When Al6CuAg (space group P4/mmm, tetragonal) is calculated with MS2, the density of states within about 0.2 eV of the Fermi energy is 0.350 states/eV per atom.

We ran r²SCAN on AuNi2Pt3 (space group P4/mmm, tetragonal) and found that its density of states within about 0.2 eV of the Fermi energy is 0.832 states/eV per atom, its degree of spin polarisation around EF is -58.84 % and its maximum local spin moment is 1.028 μ_B.

When Ni5GaAs (space group P4/mmm) is calculated with LAK, the density of states within about 0.2 eV of the Fermi energy is 0.240 states/eV per atom.

We ran HSE06 on ZrTiN2 (space group Pmma) and found that its density of states within about 0.2 eV of the Fermi energy is 0.240 states/eV per atom.

We ran HISS on Cr3VB2 (space group Fmm2, orthorhombic) and found that its density of states within about 0.2 eV of the Fermi energy is 0.326 states/eV per atom.

We ran PBEsol on Au2CsF3 (space group Immm, orthorhombic) and found that its density of states within about 0.2 eV of the Fermi energy is 0.282 states/eV per atom.

We ran SG4 on CuAu7 (space group Fm-3m, cubic) and found that its density of states within about 0.2 eV of the Fermi energy is 0.314 states/eV per atom.

We ran r²SCAN on Ga2CaSi2 (space group P-3m1, trigonal) and found that its density of states within about 0.2 eV of the Fermi energy is 0.149 states/eV per atom, its free-carrier plasma energy averaged over all directions is 2.788 eV, its basal-plane Drude plasma energy ħω_p is 2.958 eV, its mean ρ0 × λ over crystal directions is 40.99 10⁻¹⁶ Ω m² and its basal-plane ρλ is 37.01 10⁻¹⁶ Ω m².

We ran OFR2 on Mo4NbZr (space group P-3m1, trigonal) (in the WNbMo4 lattice) and found that its density of states within about 0.2 eV of the Fermi energy is 0.622 states/eV per atom.

We ran r²SCAN on Cu2InGaSe2O2 (space group Fmm2) and found that its density of states within about 0.2 eV of the Fermi energy is 0.214 states/eV per atom.

When Au5ZnAl2 (space group Cmmm) is calculated with HISS, the density of states within about 0.2 eV of the Fermi energy is 0.153 states/eV per atom.

We ran HSE06 on CuIn (space group Cmcm, orthorhombic) and found that its density of states within about 0.2 eV of the Fermi energy is 0.288 states/eV per atom and its average band velocity magnitude at EF is 12.27 10⁵ m/s.